DFT results

formula	space group	method	result
Sr2InIO6	C2/m	r²SCAN	mean Bader basin volume V_Bader of Sr 16.8 Å^3; mean Bader basin volume V_Bader of In 11.5 Å^3; mean Bader basin volume V_Bader of I 12.5 Å^3; mean Bader basin volume V_Bader of O 14.2 Å^3
rhombohedral GaRhNiLa	R3m	r²SCAN	mean Bader basin volume V_Bader of La 22.6 Å^3; mean Bader basin volume V_Bader of Ni 16.1 Å^3; mean Bader basin volume V_Bader of Rh 21.4 Å^3; mean Bader basin volume V_Bader of Ga 16.6 Å^3
In3Sb	Pmmm	r²SCAN+rVV10	mean Bader basin volume V_Bader of In 25.4 Å^3; mean Bader basin volume V_Bader of Sb 30.2 Å^3
(NH4)2CO3·H2O	Pnma	r²SCAN+rVV10	mean Bader basin volume V_Bader of C 3.6 Å^3; mean Bader basin volume V_Bader of H 2.3 Å^3; mean Bader basin volume V_Bader of O 17.6 Å^3; mean Bader basin volume V_Bader of N 17.3 Å^3
orthorhombic Ga₂CoLa	Cmmm	r²SCAN	mean Bader basin volume V_Bader of La 22.6 Å^3; mean Bader basin volume V_Bader of Co 16.0 Å^3; mean Bader basin volume V_Bader of Ga 20.6 Å^3
Dy(OH)2Cl	P21/m	r²SCAN+rVV10	mean Bader basin volume V_Bader of Dy 13.3 Å^3; mean Bader basin volume V_Bader of O 12.7 Å^3; mean Bader basin volume V_Bader of H 2.1 Å^3; mean Bader basin volume V_Bader of Cl 26.0 Å^3
infinite-layer FeSrO₂	-	r²SCAN+U	mean Bader basin volume V_Bader of Sr 15.7 Å^3; mean Bader basin volume V_Bader of Fe 12.7 Å^3; mean Bader basin volume V_Bader of O 13.5 Å^3
monoclinic CoSr₂BaF₈	P2/m	r²SCAN+U	mean Bader basin volume V_Bader of Ba 23.3 Å^3; mean Bader basin volume V_Bader of Sr 16.6 Å^3; mean Bader basin volume V_Bader of Co 10.3 Å^3; mean Bader basin volume V_Bader of F 15.0 Å^3